Relaxed structures from a DFT study of O on P's site at the Ga core of the 30° Shockley partial in GaP (F-43m)

They can include metastable forms and reference structures, such as a clean host or a free molecule. Learned potentials proposed many of the starting structures, and made any amorphous part.

The defect in the dipole's cell (Ga288OP287, charge +1), relaxed in r2SCAN:
576
Lattice="20.6184 -18.908 0.9328 19.5518 18.908 -0.8187 0 0 15.4207" pbc="T T T"
P 12.014 9.048 -0.343
P 16.537 5.897 -0.172
P 18.74 9.033 -0.152
P 25.425 9.02 -0.179
Ga 14.258 9.828 -0.221
Ga 27.646 9.773 -0.235
P 14.283 12.196 -0.196
P 21.077 2.744 -0.063
Ga 16.599 3.54 -0.109
Ga 23.294 3.53 -0.088
P 23.273 5.888 -0.115
Ga 18.769 6.675 -0.138
Ga 25.507 6.669 -0.149
Ga 20.966 9.816 -0.144
P 20.969 12.175 -0.112
Ga 16.527 12.972 -0.124
Ga 23.188 12.959 -0.137
P 23.213 15.317 -0.068
Ga 21.185 0.385 0.046
P 16.591 15.333 -0.042
Ga 18.832 16.133 -0.016
P 12.473 -0.445 0.141
Ga 14.628 0.396 0.053
Ga 25.828 -2.746 0.228
Ga 12.495 -2.812 0.277
P 28.167 -6.667 0.388
P 30.423 -3.44 0.387
Ga 10.318 -6.064 0.45
Ga 30.406 -5.83 0.48
P 10.348 -3.75 0.458
P 8.085 -6.781 0.596
Ga 5.865 -2.795 0.693
Ga 32.687 -2.688 0.824
P 5.908 -0.417 0.826
Ga 3.76 0.422 0.93
P 39.643 -0.407 1.059
Ga 37.439 0.395 1.115
P 32.858 -0.332 1.226
P 4.059 2.771 1.153
Ga 6.329 3.543 1.218
P 6.383 5.905 1.317
Ga 33.187 3.596 1.403
P 33.183 5.939 1.448
Ga 8.638 6.664 1.499
P 9.216 -0.606 1.618
P 10.986 2.696 1.624
P 30.963 2.93 1.575
Ga 10.893 9.864 1.559
Ga 13.214 3.531 1.733
P 13.162 5.893 1.659
Ga 28.942 6.62 1.736
Ga 15.401 6.679 1.74
P 15.385 9.042 1.719
P 28.79 8.99 1.688
Ga 24.295 9.814 1.741
P 17.726 2.746 1.842
P 24.414 2.748 1.841
Ga 26.617 3.537 1.776
P 19.892 5.887 1.796
P 26.669 5.895 1.79
Ga 22.115 6.67 1.788
P 22.079 9.028 1.78
Ga 17.621 9.822 1.772
P 17.636 12.183 1.805
P 24.296 12.168 1.772
Ga 19.865 12.97 1.825
P 28.892 -0.37 1.878
Ga 24.543 0.389 1.937
Ga 19.95 3.529 1.851
P 19.918 15.331 1.904
Ga 22.144 16.13 1.887
P 15.651 -0.402 2.033
P 22.33 -0.401 1.974
Ga 11.307 0.373 1.994
Ga 17.862 0.391 1.991
P 18.011 -16.143 2.112
Ga 20.235 -15.344 2.084
P 20.235 -3.544 2.107
Ga 15.779 -2.761 2.132
Ga 22.461 -2.759 2.11
P 20.29 -12.983 2.16
Ga 15.854 -12.182 2.216
Ga 22.524 -12.196 2.172
P 15.86 -9.831 2.238
P 22.549 -9.834 2.2
Ga 18.085 -9.045 2.2
Ga 24.786 -9.05 2.244
P 18.064 -6.688 2.185
P 24.78 -6.685 2.218
Ga 20.291 -5.902 2.171
P 13.574 -3.567 2.222
P 26.977 -3.525 2.197
Ga 29.207 -2.696 2.239
Ga 30.931 0.673 2.229
Ga 13.616 -5.925 2.26
Ga 27.016 -5.891 2.289
Ga 9.192 -2.894 2.308
P 29.279 -9.862 2.391
Ga 11.424 -9.068 2.365
P 11.407 -6.727 2.397
P 31.532 -6.66 2.442
Ga 6.959 -5.968 2.515
P 6.978 -3.617 2.566
Ga 7.216 0.389 2.632
Ga 33.782 -5.899 2.652
P 33.833 -3.532 2.735
Ga 36.102 -2.775 2.825
P 2.733 -0.409 2.862
Ga 0.535 0.403 2.916
P 36.333 -0.415 3.026
Ga 34.143 0.371 3.121
P 7.5 2.708 3.133
O 30.063 5.898 3.197
P 34.246 2.763 3.31
Ga 31.916 6.614 3.332
Ga 9.78 3.445 3.477
Ga 29.943 3.916 3.455
P 9.774 5.836 3.458
P 12.014 9.046 3.512
Ga 12.013 6.666 3.561
Ga 25.446 6.694 3.648
Ga 14.256 9.832 3.633
Ga 27.618 9.826 3.563
P 14.351 2.741 3.703
P 27.791 2.858 3.686
Ga 16.589 3.529 3.749
P 16.53 5.889 3.683
P 23.238 5.888 3.713
Ga 18.763 6.672 3.715
P 18.74 9.033 3.702
P 25.41 9.042 3.663
Ga 20.966 9.82 3.709
P 14.276 12.202 3.658
P 20.979 12.181 3.741
Ga 16.52 12.973 3.734
Ga 23.201 12.97 3.714
Ga 27.838 0.431 3.822
P 21.076 2.741 3.787
Ga 23.289 3.526 3.759
P 16.575 15.334 3.821
P 23.257 15.333 3.783
Ga 18.813 16.131 3.843
P 19.002 -0.408 3.91
P 25.636 -0.366 3.903
Ga 14.475 0.39 3.931
Ga 21.209 0.383 3.89
P 21.333 -16.138 4.006
Ga 23.572 -15.341 4.019
Ga 19.11 -2.768 4.025
P 12.231 -0.421 4.038
Ga 16.904 -15.349 4.054
P 16.95 -12.984 4.122
P 23.638 -12.98 4.103
Ga 19.177 -12.193 4.094
P 19.197 -9.831 4.123
Ga 21.429 -9.045 4.123
P 21.415 -6.683 4.106
Ga 16.939 -5.927 4.113
Ga 23.65 -5.897 4.131
P 16.894 -3.564 4.055
P 23.601 -3.533 4.059
Ga 12.442 -2.774 4.136
Ga 25.834 -2.73 4.092
Ga 25.882 -12.199 4.168
P 25.915 -9.831 4.185
Ga 14.724 -9.103 4.176
P 14.717 -6.736 4.171
P 28.172 -6.662 4.241
P 30.439 -3.434 4.235
P 12.484 -9.929 4.254
Ga 28.159 -9.042 4.292
Ga 10.263 -5.905 4.312
Ga 30.412 -5.827 4.333
P 10.223 -3.516 4.327
P 8.066 -6.731 4.43
Ga 5.936 -2.794 4.539
P 6.189 -0.426 4.634
Ga 32.719 -2.706 4.665
Ga 30.99 0.712 4.701
Ga 3.941 0.395 4.751
P 39.579 -0.408 4.93
Ga 37.379 0.399 4.997
P 4.09 2.758 4.998
P 33.027 -0.369 5.065
Ga 6.347 3.531 5.058
P 6.394 5.898 5.161
Ga 33.197 3.612 5.27
P 33.111 5.954 5.267
Ga 8.644 6.664 5.347
P 30.963 2.993 5.364
Ga 10.894 9.865 5.412
P 10.944 2.672 5.504
P 13.151 5.876 5.518
P 28.745 9.101 5.49
Ga 13.194 3.507 5.598
Ga 26.612 3.519 5.614
P 19.889 5.887 5.648
P 26.494 5.886 5.599
Ga 15.394 6.67 5.594
Ga 22.109 6.671 5.639
P 15.382 9.035 5.57
P 22.075 9.027 5.634
Ga 17.619 9.817 5.626
Ga 24.288 9.812 5.602
P 24.287 12.163 5.632
P 29.08 -0.305 5.727
P 17.73 2.745 5.692
P 24.401 2.747 5.693
Ga 19.952 3.528 5.703
P 17.638 12.179 5.656
Ga 19.868 12.969 5.676
P 19.925 15.33 5.748
Ga 22.151 16.135 5.726
P 15.671 -0.409 5.829
P 22.302 -0.406 5.842
Ga 17.876 0.389 5.811
Ga 24.505 0.386 5.816
Ga 28.557 6.845 5.83
Ga 20.223 -15.342 5.941
P 17.996 -16.14 5.969
P 20.284 -12.981 6.013
Ga 15.809 -12.178 6.033
Ga 22.519 -12.189 6.027
P 18.06 -6.69 6.044
Ga 20.287 -5.906 6.027
P 13.575 -3.575 6.041
P 20.23 -3.547 5.966
P 27.004 -3.502 6.049
Ga 15.78 -2.767 5.97
Ga 22.454 -2.763 5.967
Ga 11.177 0.364 6.043
P 15.853 -9.829 6.097
P 22.549 -9.827 6.054
Ga 18.082 -9.047 6.052
Ga 24.788 -9.042 6.1
P 24.789 -6.675 6.073
Ga 13.618 -5.933 6.098
Ga 27.029 -5.875 6.141
Ga 29.243 -2.656 6.083
P 29.281 -9.863 6.243
Ga 11.442 -9.088 6.192
P 11.406 -6.743 6.186
P 31.53 -6.66 6.298
Ga 6.948 -5.976 6.38
Ga 9.159 -2.89 6.376
Ga 33.779 -5.898 6.512
P 6.952 -3.631 6.458
P 33.823 -3.531 6.604
Ga 36.088 -2.764 6.691
P 2.765 -0.402 6.651
Ga 0.561 0.403 6.722
Ga 7.084 0.407 6.686
P 36.265 -0.4 6.919
Ga 34.054 0.42 7.037
P 7.462 2.736 7.01
P 9.157 -0.6 7.062
P 34.234 2.785 7.181
Ga 9.757 3.465 7.346
P 9.767 5.848 7.316
Ga 32.102 6.742 7.26
Ga 29.881 3.571 7.372
P 29.893 5.936 7.435
Ga 12.011 6.669 7.417
P 12.015 9.048 7.366
P 27.701 2.771 7.549
P 16.535 5.897 7.537
P 25.4 9.033 7.524
Ga 14.259 9.828 7.487
Ga 27.602 9.838 7.471
P 14.284 12.195 7.509
Ga 27.874 0.414 7.62
P 14.374 2.741 7.555
P 21.07 2.74 7.644
Ga 16.599 3.54 7.6
Ga 23.286 3.523 7.622
P 23.204 5.882 7.579
Ga 18.766 6.675 7.571
Ga 25.402 6.683 7.568
P 18.739 9.033 7.558
Ga 20.963 9.816 7.568
P 20.968 12.175 7.598
Ga 16.528 12.971 7.586
Ga 23.186 12.96 7.574
P 23.212 15.318 7.642
P 25.662 -0.393 7.73
P 16.592 15.332 7.666
Ga 18.833 16.133 7.694
P 21.34 -16.139 7.85
P 12.473 -0.445 7.849
P 18.966 -0.401 7.772
Ga 14.628 0.396 7.762
Ga 21.18 0.381 7.755
Ga 16.901 -15.344 7.914
Ga 23.579 -15.344 7.862
P 23.641 -12.983 7.947
Ga 19.157 -12.195 7.938
P 16.885 -3.544 7.912
P 23.597 -3.544 7.911
Ga 19.103 -2.758 7.881
Ga 25.828 -2.748 7.939
P 16.919 -12.98 7.955
Ga 25.887 -12.209 8.015
P 19.193 -9.834 7.975
P 25.915 -9.839 8.037
Ga 14.753 -9.044 8.038
Ga 21.425 -9.049 7.977
P 14.723 -6.69 8.031
P 21.413 -6.688 7.959
Ga 16.944 -5.903 7.971
Ga 23.646 -5.905 7.984
Ga 12.496 -2.811 7.986
P 12.528 -9.82 8.127
Ga 28.158 -9.048 8.144
P 28.168 -6.667 8.096
P 30.428 -3.442 8.095
Ga 10.321 -6.064 8.161
Ga 30.407 -5.832 8.188
P 10.348 -3.75 8.165
P 8.071 -6.737 8.285
Ga 5.864 -2.794 8.402
Ga 32.696 -2.702 8.533
P 5.908 -0.417 8.535
Ga 3.759 0.422 8.64
P 39.642 -0.406 8.768
Ga 37.438 0.396 8.822
P 32.872 -0.356 8.932
P 4.059 2.771 8.862
Ga 6.329 3.541 8.928
P 6.382 5.904 9.027
Ga 33.167 3.6 9.137
P 33.196 5.95 9.167
Ga 8.638 6.663 9.209
P 9.217 -0.607 9.326
P 10.987 2.696 9.335
P 30.956 2.878 9.299
Ga 10.893 9.861 9.268
Ga 13.215 3.531 9.444
P 13.165 5.893 9.37
Ga 28.739 6.741 9.378
P 15.386 9.043 9.429
P 28.744 9.08 9.36
Ga 26.606 3.533 9.496
P 19.882 5.887 9.51
P 26.552 5.898 9.458
Ga 15.405 6.68 9.452
Ga 22.1 6.672 9.513
P 22.076 9.029 9.493
Ga 17.622 9.821 9.485
Ga 24.292 9.816 9.467
P 17.637 12.182 9.516
P 24.294 12.17 9.484
Ga 19.867 12.968 9.538
P 28.885 -0.394 9.589
Ga 24.532 0.383 9.649
P 17.725 2.747 9.552
P 24.402 2.744 9.553
Ga 19.949 3.528 9.563
P 19.919 15.33 9.615
Ga 22.145 16.129 9.599
P 15.651 -0.4 9.743
P 22.321 -0.405 9.683
Ga 11.307 0.372 9.704
Ga 17.862 0.392 9.701
P 18.008 -16.141 9.817
Ga 20.232 -15.344 9.79
P 20.233 -3.545 9.816
Ga 15.78 -2.758 9.842
Ga 22.458 -2.763 9.819
P 20.28 -12.983 9.856
Ga 15.862 -12.182 9.917
Ga 22.517 -12.198 9.875
P 22.545 -9.836 9.907
Ga 18.089 -9.043 9.908
P 18.066 -6.686 9.894
P 24.776 -6.691 9.927
Ga 20.291 -5.903 9.879
P 13.574 -3.561 9.931
P 26.972 -3.537 9.907
Ga 29.205 -2.714 9.947
Ga 30.942 0.617 9.941
P 15.867 -9.827 9.95
Ga 24.783 -9.054 9.953
Ga 13.616 -5.919 9.973
Ga 27.013 -5.899 9.998
Ga 9.194 -2.894 10.018
P 29.278 -9.864 10.1
Ga 11.421 -9.068 10.089
P 11.406 -6.723 10.111
P 31.532 -6.665 10.151
Ga 6.955 -5.963 10.235
P 6.977 -3.613 10.276
Ga 7.215 0.386 10.344
Ga 33.785 -5.911 10.361
P 33.84 -3.549 10.442
Ga 36.105 -2.778 10.535
P 2.733 -0.41 10.573
Ga 0.534 0.403 10.626
P 36.341 -0.419 10.734
Ga 34.149 0.358 10.827
P 7.499 2.706 10.844
P 34.251 2.751 11.019
Ga 32.101 6.724 11.117
Ga 9.779 3.444 11.188
Ga 29.884 3.683 11.24
P 9.774 5.835 11.169
P 12.014 9.045 11.223
P 29.867 6.009 11.272
Ga 12.013 6.665 11.272
Ga 14.256 9.83 11.345
Ga 27.628 9.838 11.311
P 14.353 2.743 11.414
P 27.727 2.752 11.407
P 16.534 5.891 11.398
P 23.231 5.888 11.433
Ga 18.769 6.672 11.437
Ga 25.441 6.684 11.396
P 18.743 9.033 11.416
P 25.417 9.039 11.378
Ga 20.97 9.817 11.428
P 14.276 12.198 11.371
Ga 16.52 12.971 11.446
Ga 23.206 12.967 11.433
Ga 27.799 0.366 11.533
P 21.075 2.743 11.499
Ga 16.591 3.531 11.461
Ga 23.287 3.528 11.477
P 20.982 12.179 11.455
P 16.576 15.332 11.533
P 23.259 15.331 11.496
P 19.004 -0.402 11.621
P 25.604 -0.408 11.613
Ga 14.477 0.393 11.642
Ga 21.21 0.385 11.602
Ga 18.814 16.13 11.554
P 21.331 -16.138 11.713
Ga 23.57 -15.342 11.728
Ga 19.116 -2.759 11.735
P 12.233 -0.418 11.749
Ga 16.907 -15.349 11.763
P 16.962 -12.985 11.826
P 23.632 -12.981 11.809
Ga 19.184 -12.195 11.8
P 19.198 -9.833 11.833
Ga 21.427 -9.049 11.833
P 21.41 -6.689 11.816
Ga 16.956 -5.905 11.824
Ga 23.642 -5.91 11.841
P 23.587 -3.551 11.769
P 16.902 -3.548 11.765
Ga 12.443 -2.77 11.847
Ga 25.816 -2.759 11.802
Ga 25.878 -12.201 11.876
P 25.912 -9.834 11.895
Ga 14.764 -9.048 11.89
P 14.74 -6.696 11.883
P 30.44 -3.445 11.947
P 12.55 -9.844 11.976
Ga 28.157 -9.046 12.001
P 28.17 -6.667 11.951
Ga 10.263 -5.9 12.029
Ga 30.411 -5.834 12.042
P 10.224 -3.511 12.038
P 8.065 -6.721 12.148
Ga 5.94 -2.801 12.258
P 6.189 -0.432 12.348
Ga 32.732 -2.737 12.375
Ga 31.011 0.613 12.421
Ga 3.942 0.393 12.462
P 39.58 -0.409 12.641
Ga 37.38 0.397 12.708
P 4.089 2.757 12.707
P 33.062 -0.415 12.775
Ga 6.346 3.53 12.768
P 6.391 5.898 12.87
Ga 33.193 3.605 12.966
P 33.22 5.952 13.013
P 30.998 2.862 13.11
Ga 8.641 6.663 13.057
Ga 10.892 9.864 13.124
P 10.944 2.672 13.216
P 13.151 5.877 13.229
Ga 28.755 6.737 13.225
P 28.751 9.074 13.219
Ga 13.194 3.508 13.309
Ga 26.606 3.537 13.324
P 26.566 5.9 13.308
Ga 15.394 6.67 13.307
P 15.381 9.035 13.283
Ga 17.619 9.817 13.338
Ga 24.305 9.803 13.321
P 24.294 12.157 13.349
P 29.066 -0.341 13.432
P 17.733 2.749 13.405
P 24.4 2.745 13.407
Ga 19.956 3.531 13.418
P 19.905 5.889 13.37
Ga 22.135 6.668 13.374
P 22.086 9.025 13.352
P 17.638 12.179 13.368
Ga 19.868 12.969 13.387
Ga 22.151 16.135 13.438
P 15.674 -0.404 13.54
Ga 17.879 0.393 13.523
Ga 24.503 0.384 13.527
P 19.925 15.33 13.459
P 22.301 -0.407 13.554
P 18 -16.142 13.678
Ga 20.226 -15.342 13.65
P 20.285 -12.981 13.725
Ga 22.518 -12.191 13.738
Ga 20.291 -5.903 13.739
P 20.231 -3.545 13.678
Ga 15.783 -2.761 13.682
Ga 22.454 -2.764 13.678
Ga 15.878 -12.178 13.77
P 15.871 -9.824 13.809
P 22.547 -9.829 13.765
Ga 18.092 -9.042 13.766
Ga 24.786 -9.047 13.811
P 18.067 -6.684 13.755
P 24.784 -6.682 13.784
Ga 13.621 -5.923 13.811
P 13.578 -3.567 13.753
P 26.995 -3.519 13.759
Ga 29.232 -2.679 13.794
Ga 11.177 0.364 13.755
Ga 11.426 -9.077 13.904
P 11.411 -6.731 13.9
Ga 27.023 -5.886 13.852
P 29.279 -9.864 13.954
P 31.528 -6.662 14.01
Ga 6.96 -5.994 14.113
Ga 9.159 -2.891 14.089
Ga 33.779 -5.904 14.229
P 6.956 -3.642 14.178
P 33.823 -3.539 14.326
Ga 36.087 -2.767 14.403
P 2.765 -0.402 14.362
Ga 0.56 0.403 14.434
Ga 7.084 0.406 14.398
P 36.27 -0.404 14.633
Ga 34.06 0.416 14.749
P 7.461 2.736 14.721
P 9.157 -0.6 14.774
P 34.249 2.779 14.876
P 9.765 5.849 15.026
Ga 32.11 6.723 14.95
Ga 9.756 3.465 15.057
Ga 29.899 3.586 15.052
P 29.905 5.938 15.105
Ga 12.009 6.669 15.127
P 27.715 2.776 15.25
Ga 27.879 0.422 15.322
P 14.374 2.741 15.266
P 25.667 -0.392 15.438
P 18.969 -0.398 15.485
P 21.34 -16.138 15.561
Ga 16.912 -15.345 15.625
Ga 23.58 -15.344 15.573
P 16.887 -3.543 15.623
P 23.597 -3.542 15.622
Ga 19.105 -2.756 15.592
P 16.952 -12.982 15.694
P 23.641 -12.983 15.659
Ga 19.178 -12.194 15.664
Ga 25.886 -12.209 15.726
P 19.198 -9.833 15.691
P 25.915 -9.838 15.749
Ga 14.75 -9.047 15.742
Ga 21.428 -9.047 15.691
P 14.726 -6.691 15.74
P 21.415 -6.687 15.672
Ga 16.946 -5.902 15.68
Ga 23.648 -5.903 15.696
P 12.531 -9.829 15.829
Ga 28.158 -9.047 15.856
